Simulation summary

1. Rb₂KNaS₆ (Cm, no. 8): PBEsol B0 19 GPa